hexagonal CoGeN2 (No. 194)
functional: PBEsol
lowest optical phonon at the zone centre (negative if imaginary): 68.25 cm⁻¹

tetragonal Sc-Pt-Zn compound ScPt2Zn (No. 139)
functional: MACE-MPA-0 (machine-learned potential)
lowest optical phonon at the zone centre (negative if imaginary): 89.06 cm⁻¹

C54 TiSi2 (Fddd), +2.4% uniaxial strain along [100]
functional: HSE06
lowest optical phonon at the zone centre (negative if imaginary): 179.5 cm⁻¹

tetragonal TiS (titanium monosulfide) (No. 109)
functional: BLYP
lowest optical phonon at the zone centre (negative if imaginary): 185.5 cm⁻¹

tetragonal zirconium titanium silver nitride (ZrTi2AgN) (No. 123), [110] axis strained uniaxially by +1%
functional: r2SCAN
lowest optical phonon at the zone centre (negative if imaginary): 118.8 cm⁻¹

tetragonal calcium indium oxide (Ca3In2O6) (No. 139)
functional: HSE06
lowest optical phonon at the zone centre (negative if imaginary): -155.8 cm⁻¹

Cd2AgZn (Pm)
functional: PBEsol
lowest optical phonon at the zone centre (negative if imaginary): 48.32 cm⁻¹

cubic potassium niobium selenide (K3NbSe4) (No. 217)
functional: r2SCAN
lowest optical phonon at the zone centre (negative if imaginary): 55.00 cm⁻¹